Relaxed structures from a DFT study of Hf on Zr's site next to interstitial O in ZrO2 (P21/c)

They can include metastable forms, forms that only their symmetry keeps from distorting, and reference structures, such as a clean host or a free molecule. Many lattices were held, and may come from another functional. Learned potentials proposed many of the starting structures, and made any amorphous part.

A supercell with the defect (1 Hf, 97 O and 47 Zr atoms, charge +1, net moment 1 μB), relaxed in HSE06:
145
Lattice="-4.2917 -10.4497 -5.2508 4.2917 -10.4497 5.2508 -11.1685 5.2249 5.2802" pbc="T T T"
Zr -3.393 -10.216 -3.72
O -4.96 -9.089 -2.732
O -4.512 -11.777 -2.491
O -4.465 -6.549 -2.504
O -2.603 -14.758 -1.859
O -7.776 -9.479 -1.836
O -2.62 -9.53 -1.836
O -2.605 -4.315 -1.844
Zr -5.931 -5.301 -1.604
Zr -6.081 -10.658 -1.51
Zr -3.811 -13.281 -1.113
Zr -9.155 -8.163 -1.103
Zr -3.82 -8.052 -1.093
O -2.117 -17.359 -0.769
O -7.275 -12.14 -0.766
O -2.112 -12.143 -0.785
O -12.422 -6.95 -0.771
O -7.384 -6.899 -0.815
O -2.13 -6.919 -0.774
O -7.656 -5.661 -0.304
O -0.227 -19.618 -0.117
O -5.378 -14.392 -0.122
O -0.209 -14.397 -0.137
O -10.591 -9.235 -0.096
O -0.233 -9.177 -0.132
O -5.422 -9.147 -0.098
O -10.508 -3.983 -0.116
O -0.237 -3.955 -0.121
O -5.322 -3.9 -0.135
O -4.931 -11.706 0.134
O -5.03 -6.491 0.123
O -10.121 -6.56 0.153
O -3.019 -13.989 0.74
O -8.193 -8.749 0.759
O -3.065 -8.738 0.792
O -13.346 -3.521 0.813
O -8.196 -3.496 0.806
O -3.026 -3.508 0.803
Zr -1.342 -18.053 1.104
Zr -6.493 -12.841 1.114
Zr -1.332 -12.83 1.078
Zr -11.683 -7.616 1.15
Zr -1.34 -7.616 1.103
Zr -11.634 -2.413 1.129
Zr -6.483 -2.384 1.11
Zr -1.328 -2.382 1.12
Hf -6.446 -7.702 1.202
Zr 0.959 -15.459 1.495
Zr -4.243 -15.436 1.505
Zr -4.224 -10.247 1.538
Zr 0.914 -10.228 1.528
Zr -9.367 -5.042 1.524
Zr -4.241 -4.999 1.524
Zr 0.905 -5.011 1.52
Zr -4.241 0.233 1.528
Zr -9.391 -10.24 1.551
O -2.537 -11.363 1.847
O -2.551 -6.133 1.846
O -2.543 -16.582 1.889
O -7.692 -11.361 1.868
O -7.72 -6.267 1.935
O -12.866 -6.127 1.873
O -7.706 -0.92 1.86
O -2.55 -0.891 1.865
O -5.789 -14.346 2.513
O -0.622 -14.326 2.482
O -10.954 -9.11 2.521
O -5.809 -9.12 2.529
O -0.656 -9.108 2.502
O -10.946 -3.909 2.508
O -5.815 -3.908 2.496
O -0.653 -3.879 2.509
O -5.857 1.311 2.515
O -5.361 -17.043 2.777
O -10.508 -11.791 2.775
O -5.359 -11.791 2.769
O -0.203 -11.791 2.751
O -10.524 -6.567 2.777
O -5.351 -6.598 2.764
O -0.213 -6.564 2.75
O -10.513 -1.361 2.775
O -5.364 -1.355 2.761
O -3.376 -14.615 3.292
O -8.626 -14.771 3.434
O -3.472 -9.551 3.423
O -8.614 -9.535 3.421
O 1.686 -9.532 3.409
O -8.614 -4.342 3.407
O -3.481 -4.324 3.415
O -8.649 0.879 3.44
Zr -6.936 -15.904 3.747
Zr -12.074 -10.664 3.748
Zr -1.757 -10.666 3.741
Zr -12.077 -5.439 3.749
Zr -1.773 -5.442 3.729
Zr -6.967 -0.278 3.74
Zr -6.931 -10.686 3.761
Zr -6.912 -5.462 3.76
Zr -12.072 -0.226 3.761
Zr -9.829 -13.282 4.179
Zr -4.675 -13.259 4.17
Zr 0.532 -13.244 4.157
Zr -9.822 -8.05 4.166
Zr -4.66 -8.07 4.188
Zr 0.482 -8.053 4.151
Zr -9.831 -2.864 4.161
Zr -4.678 -2.839 4.164
Zr -9.838 2.386 4.175
O -8.122 -12.165 4.493
O -2.97 -12.133 4.493
O 2.198 -12.131 4.493
O -8.127 -6.919 4.522
O -2.968 -6.932 4.483
O -8.134 -1.745 4.488
O -1.086 -9.164 5.138
O -6.234 -3.964 5.146
O -6.234 -9.19 5.152
O -10.938 -11.717 5.4
O -5.789 -11.734 5.395
O -0.623 -11.694 5.383
O -10.942 -6.492 5.401
O -5.779 -6.502 5.4
O -0.636 -6.483 5.381
O -10.948 -1.279 5.4
O -5.794 -1.291 5.397
O -10.936 3.962 5.41
O -9.04 -8.747 6.05
O 1.251 -8.738 6.035
O -9.053 -3.541 6.049
O -3.897 -3.519 6.049
O -3.903 -8.744 6.065
O -9.078 1.706 6.062
Zr -7.348 -7.61 6.386
Zr -2.203 -7.608 6.357
Zr -7.356 -2.401 6.382
Zr -5.115 -10.234 6.801
Zr -5.1 -5.003 6.795
O -8.535 -11.361 7.113
O -8.562 -6.143 7.142
O -3.394 -6.123 7.103
O -8.557 -0.916 7.115
O -6.676 -9.113 7.78
O -6.668 -3.883 7.78
O -6.216 -6.564 8.027
Zr -7.771 -5.432 9.007
